Simulation summary

a parallel bilayer of CdI2-type PbCl2 with its upper layer shifted 7/12 of the cell's long diagonal from AbC CaB stacking, sites lettered from the bottom, anions in capitals, AbC AbC is at 1/3
functional: r2SCAN+rVV10
remark: not checked against measurements
relative energy with respect to AbC AbC stacking: -4.79 meV per unit cell
d_int (distance between the layers' facing atomic planes): 2.784 Å

upper-layer-shifted HfSSe/ZrS2 bilayer, 5/12 of the long diagonal from AbC CaB, with HfSSe on top ordered S-Hf-Se from the bottom, heterostructure strained to a common lattice, labels start at the bottom plane, capital letters mark anions, AbC AbC stacking sits at 1/3
functional: r2SCAN+rVV10
remark: not checked against measurements
relative energy with respect to AbC AbC stacking: 10.89 meV per unit cell
d_int (distance between the layers' facing atomic planes): 3.081 Å
potential step ΔV (upper minus lower vacuum): -21.5 mV